rutile magnesium difluoride (P4_2/mnm, tetragonal), under 9 GPa; DFT (LDA); calculated band gap: 7.33 eV [measured: MgF2 (P42/mnm) at ambient pressure: optical gap 11.8 eV (single crystal)]